First-principles data

Calculations on Zn2SnGeN4 (Pc) with PBE yield a conduction-band effective mass of 0.10 m₀. Calculations on the (11-20) ordered Si0.5Ge0.5 surface (R-3m) (film thickness: 6.0 Å, termination: H) with PBE yield a slab thickness between the outermost non-H nuclei of 3.915 Å and a minimum pair distance r_min (H atoms omitted) of 2.354 Å.